Calculated properties

VGa2Br2Cl6 (space group P-3) was studied in r²SCAN+U+rVV10 shifted to the HSE06 gap, where its static refractive index n(0) equals 1.70, its high-frequency dielectric constant equals 2.89, its real refractive index (589 nm) equals 1.73, its Δn(λ → ∞) equals 0.048, its Δn at 589 nm equals 0.053 and its constringence equals 33. Within r²SCAN+rVV10 shifted to the HSE06 gap, PaInNaCl6 (space group P-31c) is found to have a static refractive index n(0) of 1.73, a high-frequency dielectric constant of 2.99, a real refractive index (589 nm) of 1.76, a Δn(λ → ∞) of 0.004, a Δn at 589 nm of 0.003 and a constringence of 33. Tl4SnTe3 (space group I4/mcm) was studied in r²SCAN+rVV10 shifted to the HSE06 gap, where its static refractive index n(0) equals 4.85, its high-frequency dielectric constant equals 23.5, its real refractive index (589 nm) equals 5.71, its Δn(λ → ∞) equals 0.347, its Δn at 589 nm equals 0.458 and its direct-transition absorption onset at α = 1 × 10⁴ cm⁻¹ equals 0.69 eV. ThLiBr5 (space group C2/c) was studied in r²SCAN+rVV10 shifted to the HSE06 gap, where its static refractive index n(0) equals 1.81, its high-frequency dielectric constant equals 3.28, its real refractive index (589 nm) equals 1.86, its Δn(λ → ∞) equals 0.035, its Δn at 589 nm equals 0.038 and its constringence equals 26. CaY2H8 (space group Immm) was studied in r²SCAN shifted to the HSE06 gap, where its static refractive index n(0) equals 2.62, its high-frequency dielectric constant equals 6.84, its real refractive index (589 nm) equals 3.01, its Δn(λ → ∞) equals 0.188, its Δn at 589 nm equals 0.441 and its direct-transition absorption onset at α = 1 × 10⁴ cm⁻¹ equals 2.36 eV. Within r²SCAN shifted to the HSE06 gap, NpAcBaN4 (space group I4mm) is found to have a static refractive index n(0) of 2.94, a high-frequency dielectric constant of 8.62, a real refractive index (589 nm) of 3.52, a Δn(λ → ∞) of 0.024, a Δn at 589 nm of 0.396 and a direct-transition absorption onset at α = 1 × 10⁴ cm⁻¹ of 1.70 eV. Within r²SCAN+U shifted to the HSE06 gap, Ca2Cr2O5 (space group Ima2) is found to have a static refractive index n(0) of 2.05, a high-frequency dielectric constant of 4.21, a real refractive index (589 nm) of 2.14, a Δn(λ → ∞) of 0.216, a Δn at 589 nm of 0.320 and a direct-transition absorption onset at α = 1 × 10⁴ cm⁻¹ of 2.68 eV. PaAlCoO6 (space group P312) was studied in r²SCAN+U shifted to the HSE06 gap, where its static refractive index n(0) equals 2.39, its high-frequency dielectric constant equals 5.69, its real refractive index (589 nm) equals 2.55, its Δn(λ → ∞) equals 0.020, its Δn at 589 nm equals 0.033 and its constringence equals 9.1. NaBiHgF6 (space group P3) was studied in r²SCAN shifted to the HSE06 gap, where its static refractive index n(0) equals 1.74, its high-frequency dielectric constant equals 3.02, its real refractive index (589 nm) equals 1.77, its Δn(λ → ∞) equals 0.007, its Δn at 589 nm equals 0.006 and its constringence equals 40. TaFeSr2O6 (space group Fm-3m) was studied in r²SCAN+U shifted to the HSE06 gap, where its static refractive index n(0) equals 2.09, its high-frequency dielectric constant equals 4.37, its real refractive index (589 nm) equals 2.15, its constringence equals 23, its direct-transition absorption onset at α = 1 × 10⁴ cm⁻¹ equals 3.75 eV and its computed absorption onset energy minus bandgap equals 0.09 eV. Within r²SCAN+U+rVV10 shifted to the HSE06 gap, FeCuCl5 (space group P-1) is found to have a static refractive index n(0) of 2.03, a high-frequency dielectric constant of 4.13, a real refractive index (589 nm) of 2.21, a Δn(λ → ∞) of 0.313, a Δn at 589 nm of 0.513 and a direct-transition absorption onset at α = 1 × 10⁴ cm⁻¹ of 2.56 eV. Within r²SCAN+rVV10 shifted to the HSE06 gap, C4H5BK2O7 (space group P212121) is found to have a static refractive index n(0) of 1.59, a high-frequency dielectric constant of 2.52, a real refractive index (589 nm) of 1.61, a Δn(λ → ∞) of 0.130, a Δn at 589 nm of 0.148 and a constringence of 40. GaLaBaS4 (space group P21/m) was studied in r²SCAN+rVV10 shifted to the HSE06 gap, where its static refractive index n(0) equals 2.33, its high-frequency dielectric constant equals 5.45, its real refractive index (589 nm) equals 2.44, its Δn(λ → ∞) equals 0.065, its Δn at 589 nm equals 0.061 and its direct-transition absorption onset at α = 1 × 10⁴ cm⁻¹ equals 3.54 eV. TaLi5O5 (space group C2/c) was studied in r²SCAN shifted to the HSE06 gap, where its static refractive index n(0) equals 1.76, its high-frequency dielectric constant equals 3.10, its real refractive index (589 nm) equals 1.79, its Δn(λ → ∞) equals 0.032, its Δn at 589 nm equals 0.035 and its constringence equals 43. Within r²SCAN shifted to the HSE06 gap+SOC, ZnPbRb2Cl6 (space group R-3) is found to have a static refractive index n(0) of 1.87, a high-frequency dielectric constant of 3.49, a real refractive index (589 nm) of 1.93, a Δn(λ → ∞) of 0.027, a Δn at 589 nm of 0.031 and a constringence of 19. Within r²SCAN+rVV10 shifted to the HSE06 gap, C8H10CdClN5O2S2 (space group P21) is found to have a static refractive index n(0) of 1.85, a high-frequency dielectric constant of 3.44, a real refractive index (589 nm) of 1.91, a Δn(λ → ∞) of 0.157, a Δn at 589 nm of 0.191 and a constringence of 18. Within r²SCAN+U shifted to the HSE06 gap, CrZrO4 (space group P1) is found to have a static refractive index n(0) of 2.32, a high-frequency dielectric constant of 5.39, a real refractive index (589 nm) of 2.49, a Δn(λ → ∞) of 0.125, a Δn at 589 nm of 0.183 and a direct-transition absorption onset at α = 1 × 10⁴ cm⁻¹ of 2.50 eV. CsO2 (space group C2/m) was studied in r²SCAN shifted to the HSE06 gap, where its static refractive index n(0) equals 1.70, its high-frequency dielectric constant equals 2.89, its real refractive index (589 nm) equals 1.99, its Δn(λ → ∞) equals 0.318, its Δn at 589 nm equals 0.601 and its direct-transition absorption onset at α = 1 × 10⁴ cm⁻¹ equals 2.49 eV. Within r²SCAN shifted to the HSE06 gap, ZnCdMg2O4 (space group I-42m) is found to have a static refractive index n(0) of 1.84, a high-frequency dielectric constant of 3.38, a real refractive index (589 nm) of 1.90, a Δn(λ → ∞) of 0.000, a Δn at 589 nm of 0.010 and a constringence of 15. Within r²SCAN shifted to the HSE06 gap+SOC, PbAg2GeS4 (space group Ama2) is found to have a static refractive index n(0) of 2.77, a high-frequency dielectric constant of 7.67, a real refractive index (589 nm) of 3.17, a Δn(λ → ∞) of 0.066, a Δn at 589 nm of 0.156 and a direct-transition absorption onset at α = 1 × 10⁴ cm⁻¹ of 2.00 eV. Be2GeSiN4 (space group I-4) was studied in r²SCAN shifted to the HSE06 gap, where its static refractive index n(0) equals 2.10, its high-frequency dielectric constant equals 4.41, its real refractive index (589 nm) equals 2.13, its Δn(λ → ∞) equals 0.000, its Δn at 589 nm equals 0.000 and its constringence equals 48. Within r²SCAN+U+rVV10 shifted to the HSE06 gap, MnMgCs2Cl6 (space group Fm-3m) is found to have a static refractive index n(0) of 1.76, a high-frequency dielectric constant of 3.10, a real refractive index (589 nm) of 1.79, a constringence of 44, a direct-transition absorption onset at α = 1 × 10⁴ cm⁻¹ of 5.67 eV and a computed absorption onset energy minus bandgap of 0.54 eV. Within r²SCAN shifted to the HSE06 gap, KRbSeO3 (space group P-3m1) is found to have a static refractive index n(0) of 1.65, a high-frequency dielectric constant of 2.72, a real refractive index (589 nm) of 1.67, a Δn(λ → ∞) of 0.092, a Δn at 589 nm of 0.100 and a constringence of 42. Within r²SCAN+rVV10 shifted to the HSE06 gap, RbFrH2 (space group P4/mmm) is found to have a static refractive index n(0) of 1.71, a high-frequency dielectric constant of 2.93, a real refractive index (589 nm) of 1.78, a Δn(λ → ∞) of 0.007, a Δn at 589 nm of 0.008 and a constringence of 12. PbNaP3O9 (space group P-1) was studied in r²SCAN shifted to the HSE06 gap+SOC, where its static refractive index n(0) equals 1.70, its high-frequency dielectric constant equals 2.89, its real refractive index (589 nm) equals 1.72, its Δn(λ → ∞) equals 0.040, its Δn at 589 nm equals 0.041 and its constringence equals 45. W2AcCsO7 (space group P4/mmm) was studied in r²SCAN+U shifted to the HSE06 gap, where its static refractive index n(0) equals 2.16, its high-frequency dielectric constant equals 4.67, its real refractive index (589 nm) equals 2.31, its Δn(λ → ∞) equals 0.006, its Δn at 589 nm equals 0.114 and its direct-transition absorption onset at α = 1 × 10⁴ cm⁻¹ equals 2.04 eV. Within r²SCAN+rVV10 shifted to the HSE06 gap, CH4N5Cl (space group Cc) is found to have a static refractive index n(0) of 1.72, a high-frequency dielectric constant of 2.95, a real refractive index (589 nm) of 1.75, a Δn(λ → ∞) of 0.473, a Δn at 589 nm of 0.512 and a constringence of 30. Within r²SCAN+rVV10 shifted to the HSE06 gap, SnBaF4 (space group P4/nmm) is found to have a static refractive index n(0) of 1.77, a high-frequency dielectric constant of 3.13, a real refractive index (589 nm) of 1.81, a Δn(λ → ∞) of 0.076, a Δn at 589 nm of 0.098 and a constringence of 23. Within r²SCAN+rVV10 shifted to the HSE06 gap, SnCdCs2I6 (space group Fm-3m) is found to have a static refractive index n(0) of 2.38, a high-frequency dielectric constant of 5.64, a real refractive index (589 nm) of 3.10, a direct-transition absorption onset at α = 1 × 10⁴ cm⁻¹ of 1.98 eV, a computed absorption onset energy minus bandgap of 0.91 eV and a direct-transition absorption onset at α = 10 × 10⁴ cm⁻¹ of 1.98 eV. Within r²SCAN shifted to the HSE06 gap, TlH2AsO4 (space group Fdd2) is found to have a static refractive index n(0) of 1.77, a high-frequency dielectric constant of 3.14, a real refractive index (589 nm) of 1.80, a Δn(λ → ∞) of 0.034, a Δn at 589 nm of 0.035 and a constringence of 33. Within r²SCAN+rVV10 shifted to the HSE06 gap, C6H2F4 (space group C2/c) is found to have a static refractive index n(0) of 1.68, a high-frequency dielectric constant of 2.83, a real refractive index (589 nm) of 1.72, a Δn(λ → ∞) of 0.388, a Δn at 589 nm of 0.428 and a constringence of 26. Within r²SCAN+U shifted to the HSE06 gap, Mn2CoO4 (space group P41) is found to have a static refractive index n(0) of 2.52, a high-frequency dielectric constant of 6.33, a real refractive index (589 nm) of 3.23, a Δn(λ → ∞) of 0.056, a Δn at 589 nm of 0.016 and a direct-transition absorption onset at α = 1 × 10⁴ cm⁻¹ of 1.89 eV.